Computed values

At the LAK level, an isolated sheet of SnSb2Se2Te2 [R3m, rhombohedral] (1 layer) shows a directionally averaged hole effective mass (harmonic mean) of 0.257 m_0.

According to DFT (PBEsol), a neutral O interstitial in Ge3N4 [P31c] (28-atom cell, N-rich) (remark: doubtful: it includes the strain energy of another functional's geometry) has a defect formation enthalpy ΔH_f of 1.1 eV.

At the DFT (PBE) level, a Br atom occupying a S lattice site (site 1 of 3) in a sheet of Pt4SeS7 (1 in 21) shows a length of lattice vector a of 7.199 Å, a distance between the outermost atomic planes of 3.152 Å, an average distance from the dopant site to its 3 nearest neighbors of 2.715 Å and a relative change in area per atom of 0.374 %.

According to PBE+D3, Ca2Au2Pb(100) [P4/mbm, tetragonal] (7.8 Å film) (remark: doubtful: it includes the strain energy of another functional's geometry) has a γ_surf of 1.1 J/m2.